DFT results

cesium silver bromide (CsAgBr2) (Cmcm) by r²SCAN+rVV10 -> formation energy -1.3 eV/atom
palladium indium selenide (Pd2InSe3) (P-3m1) by r²SCAN+rVV10 -> formation energy -0.5 eV/atom
potassium thallium iodide (KTlI2) (P4/mmm) by r²SCAN+rVV10 -> formation energy -1.2 eV/atom
MoTcCH (P3m1) by r2SCAN meta-GGA -> formation energy 0.2 eV/atom
rhombohedral As2Te3 by r²SCAN+rVV10 -> formation energy 0.0 eV/atom [experiment: As2Te3 (monoclinic, C2/m): formation enthalpy -37.7 kJ/mol (298.15 K)]
cesium tin sulfide (Cs2Sn3S6) (C2/m) by r2SCAN meta-GGA -> formation energy -0.8 eV/atom
Mg2PBr (P3m1) by r²SCAN+rVV10 -> formation energy -1.1 eV/atom
vanadium molybdenum phosphide (V2MoP) (P42/mmc) by r2SCAN meta-GGA -> formation energy -0.6 eV/atom
CuO (P42/mmc) by r2SCAN meta-GGA -> formation energy -0.8 eV/atom [experiment: CuO (monoclinic, C2/c): formation enthalpy -0.803 eV/atom (298 K)]
CsSnCO3F (Cm) by r2SCAN meta-GGA -> formation energy -1.9 eV/atom
Pt2NbAl intermetallic (P63/mmc) by r2SCAN meta-GGA -> formation energy -0.9 eV/atom
Ru4SnB2 (I4/mcm) by r2SCAN meta-GGA -> formation energy 0.0 eV/atom